Computed values

Crystal  Case  experiment  Functional  Electron mobility at 300 K (mean over directions) [cm²/(V s)]  Electron mobility at 300 K (in the strained plane, on average) [cm²/(V s)]  Electron mobility at 300 K (normal to the strained plane) [cm²/(V s)]  Hole mobility at 300 K (mean over directions) [cm²/(V s)]  Hole mobility at 300 K (in the strained plane, on average) [cm²/(V s)]  Hole mobility at 300 K (normal to the strained plane) [cm²/(V s)]
sphalerite (zinc monosulfide)  ε_biax = -1% in the (001) plane  unstrained ZnS (cubic, F-43m): hole mobility 0.001 m²/(V s) (298 K); unstrained ZnS (sphalerite, F-43m): electron mobility 180 cm²/(V s) (298 K)  PBEsol on HSE06 bands+SOC  468.8  468.3  469.9  56.59  58.51  52.74